With GGA-PBEsol, we obtain for ordered In0.75Al0.25P (Cm, #8) a volume of 24.0 Å³/atom.

Calculations on PtAg2Au2 (P2/m) (1 + 1 superlattice) with GGA-PBEsol yield a volume of 16.3 Å³/atom.